| formula | space group | case | functional | remark | result |
|---|---|---|---|---|---|
| WSi$_2$ | Fddd, No. 70 | - | TASK | - | N(E) within ~0.4 eV of E$_F$ 0.237 states/eV per atom |
| AlGaZnO$_4$ | R3m, No. 160 | - | DSH | - | theoretical direct gap E$_g$,dir 5.375 eV |
| Zn3SbI3 | Pm | - | r2SCAN+D3(BJ)-ATM | - | volume per atom 33.5 Å³ per atom |
| alpha-Al$_4$SiC$_4$ | - | +1.5% axial strain in the [11-20] direction | PBEsol | without LO-TO splitting | highest-frequency Γ mode without LO–TO splitting 889 cm^-1 |